Computed values

| Formula | System | Theory | Remark | Result |
|---|---|---|---|---|
| gas-phase abstraction Co(tmeda)Cl2 + H → Co(CH3N(CH3)CH2CHN(CH3)CH3)Cl2 + H2 | tmeda: tetramethylethylenediamine | ωB97M-V//ωB97X-D3(BJ) | this method missed its lab check on activation energies; spin-contaminated; part of the path wasn't followed, so the barrier may be higher | TS enthalpy relative to isolated reactants (triplet surface, T = 298 K) 43.5 kJ mol⁻¹ |
| addition reaction MoO2Br2 + HCl → MoO(OH)Br2Cl in the gas phase | - | r²SCAN-D4//ωB97X-D3(BJ) | not checked against measurements; part of the path wasn't followed, so the barrier may be higher | Δ‡H at 298 K (singlet PES, referenced to separated reactants) 44.1 kJ mol⁻¹ |
| gas-phase reaction Mg(iPr-amd)2 + H2O → Mg(OH)(iPr-amd) + HiPr-amd | iPr-amd: N,N'-diisopropylacetamidinato | r²SCAN-D4//ωB97M-V | not checked against measurements; the saddle lies below the separated products; the reactants first form a complex; a lower saddle may have been missed; the barrier from the reactants' complex may be much higher | enthalpy of activation at 298 K (one step, relative to separated reactants) -49.6 kJ mol⁻¹ |
| the gas-phase ligand exchange SiH2Cl2 + AlI3 → SiH2ClI + AlClI2 | - | r²SCAN-D4//ωB97X-D3(BJ) | not checked against measurements | Δ‡H at 298 K (singlet PES, referenced to separated reactants) 41.0 kJ mol⁻¹ |
| gas-phase oxygen transfer Ir(EtCp) + N2O → IrO(EtCp) + N2 | - | PW6B95-D3(BJ)//ωB97X-D3(BJ) | the same calculation in ωB97M-V missed its lab check on activation energies; strong spin-orbit coupling is left out | TS enthalpy relative to isolated reactants (triplet surface, T = 298 K) -123.9 kJ mol⁻¹ |
| gas-phase reaction Ir(MeCp)(chd) + HF → IrF(chd) + MeCpH | chd: 1,3-cyclohexadiene | ωB97M(2)//PBE0-D3(BJ) | not checked against measurements; the saddle lies below the separated products; the barrier from the reactants' complex may be much higher | enthalpy of activation at 298 K (one step, relative to separated reactants) 145.6 kJ mol⁻¹ |
| gas-phase proton-transfer reaction WOF4 + N2H4 → WO(NH2NH)F3 + HF | - | PBE0-D3(BJ)//ωB97X-D3(BJ) | the same calculation in ωB97M-V missed its lab check on activation energies; the saddle lies below the separated products | Δ‡H at 298 K (singlet PES, referenced to separated reactants) -2.8 kJ mol⁻¹ |
| gas-phase protolysis Mo(CH2CHCH2)Cp(CO)2 + CH3OH → Mo(CH2CHCH2)(CH3O)(CO)2 + CpH | - | PW6B95-D3(BJ)//ωB97X-D3(BJ) | the same calculation in ωB97M-V missed its lab check on activation energies; the saddle lies below the separated products; part of the path wasn't followed, so the barrier may be higher | Δ‡H at 298 K (singlet PES, referenced to separated reactants) 149.7 kJ mol⁻¹ |
| gas-phase reaction Sn(vinyl)4 → SnH(vinyl)3 + C2H2 | - | PBE0-D3(BJ) | not checked against measurements | single-step barrier height in enthalpy at 298 K 322.6 kJ mol⁻¹; Δ‡S (one step, 298 K, 1 bar) 2 J/(mol K) |
| gas-phase reaction NiI2 + NH3 → NiI(NH2) + HI | - | ωB97M-V//PBE0-D3(BJ) | not checked against measurements; the saddle lies below the separated products; the barrier from the reactants' complex may be much higher | enthalpy of activation at 298 K (one step, relative to separated reactants) 87.4 kJ mol⁻¹; activation Gibbs energy ΔG‡ at 298 K and 1 bar for a single step, with separated reactants as the zero of energy 120 kJ mol⁻¹; activation Gibbs energy ΔG‡ at 500 K and 1 bar for a single step, with separated reactants as the zero of energy 143 kJ mol⁻¹; activation Gibbs energy ΔG‡ at 700 K and 1 bar for a single step, with separated reactants as the zero of energy 164 kJ mol⁻¹ |
| the gas-phase reaction CoCp2 + NH3 → CoCp(NH2) + CpH | - | PBE0-D3(BJ) | not checked against measurements; a ground state's spin is unsure; the products need a change of spin; the barrier from the reactants' complex may be much higher | enthalpy of activation at 298 K (one step, relative to separated reactants) 125.0 kJ mol⁻¹; activation entropy at 298 K and 1 bar for a single step, relative to separated reactants -145 J/(mol K) |
| gas-phase reaction Sc(OiPr)3 + H2O → Sc(OH)(OiPr)2 + iPrOH | - | ωB97M-V//PBE0-D3(BJ) | not checked against measurements; the saddle lies below the separated products; the reactants first form a complex; the barrier from the reactants' complex may be much higher | enthalpy of activation at 298 K (one step, relative to separated reactants) -74.3 kJ mol⁻¹; activation Gibbs energy ΔG‡ at 298 K and 1 bar for a single step, with separated reactants as the zero of energy -19 kJ mol⁻¹; activation Gibbs energy ΔG‡ at 500 K and 1 bar for a single step, with separated reactants as the zero of energy 19 kJ mol⁻¹; activation Gibbs energy ΔG‡ at 700 K and 1 bar for a single step, with separated reactants as the zero of energy 56 kJ mol⁻¹ |
| gas-phase reaction Ge(OEt)4 + H2S → Ge(OEt)3(SH) + EtOH | - | CCSD(T)//PBE0-D3(BJ) | not checked against measurements; the barrier from the reactants' complex may be much higher | enthalpy of activation at 298 K (one step, relative to separated reactants) 79.4 kJ mol⁻¹ |
| gas-phase ligand exchange between NbF5 and SiH2I2 to form NbF4I and SiH2FI | - | PW6B95-D3(BJ)//ωB97X-D3(BJ) | not checked against measurements | Δ‡H at 298 K (singlet PES, referenced to separated reactants) 40.0 kJ mol⁻¹ |
| gas-phase reaction Mg(OiPr)2 → Mg(OH)(OiPr) + propene | - | ωB97M-V//PBE0-D3(BJ) | not checked against measurements | single-step barrier height in enthalpy at 298 K 259.0 kJ mol⁻¹; ΔG‡ (298 K, 1 bar), one step 259 kJ mol⁻¹; ΔG‡ (500 K, 1 bar), one step 259 kJ mol⁻¹; ΔG‡ (700 K, 1 bar), one step 258 kJ mol⁻¹ |
| gas-phase reaction Al(CH3CH(CH3)O)I2 → AlHI2 + CH3C(CH3)O | - | ωB97M-V//PBE0-D3(BJ) | this method missed its lab check on main-group barriers; the saddle lies below the separated products | activation enthalpy of an individual reaction step at 298 K 117.7 kJ mol⁻¹ |